First-principles data

wurtzite SiGe in P63mc
functional: GFN1-xTB (tight binding)
energy relative to the C2/m structure: 22.48 meV/atom

AlCu in No. 221
functional: EAM (force field)
energy relative to the C2/m structure: -53.23 meV/atom

MgZnO2 in R-3m
functional: r2SCAN+D4
energy relative to the C2/m structure: 2.52 meV/atom

trigonal selenium in No. 152
functional: PBEsol+D3(BJ)
remark: doubtful: it relaxed to a cell whose proportions differ from the given one's by over 8%
energy relative to the C2/m structure: -64.94 meV/atom

aluminum tantalate (AlTaO4) in No. 65
functional: PBE
energy relative to the C2/m structure: 66.81 meV/atom

Li2FeCoO4 in No. 10
functional: AM05
remark: doubtful: it includes the strain energy of another functional's geometry
energy relative to the C2/m structure: 7.58 meV/atom

Mg3ZnO4 in No. 65
functional: r2SCAN
remark: doubtful: it includes the strain energy of another functional's geometry
energy relative to the C2/m structure: 0.74 meV/atom

fluorite titanium dioxide
functional: GFN1-xTB (tight binding)
energy relative to the C2/m structure: 374.6 meV/atom

BiS2 in Pa-3
functional: r2SCAN+D3(BJ)
energy relative to the C2/m structure: 336.1 meV/atom

open-framework silicon (Si24)
functional: optB86b-vdW
energy relative to the C2/m structure: 31.85 meV/atom

geikielite (MgTiO3) in R-3
functional: SevenNet-0 (machine-learned potential)
energy relative to the C2/m structure: -49.81 meV/atom

HZO (HfZrO4) in No. 14
functional: r2SCAN
energy relative to the C2/m structure: 9.41 meV/atom

MnFe3 in No. 123
functional: PBEsol
remark: doubtful: it includes the strain energy of another functional's geometry
energy relative to the C2/m structure: 6.72 meV/atom

AlSn in No. 221
functional: PBE
remark: doubtful
energy relative to the C2/m structure: 42.89 meV/atom

ReGe2 in No. 139
functional: LDA (VWN)
remark: doubtful: it includes the strain energy of another functional's geometry
energy relative to the C2/m structure: 190.5 meV/atom

LuInO3 in Pnma
functional: PBE+D3
energy relative to the C2/m structure: -6.48 meV/atom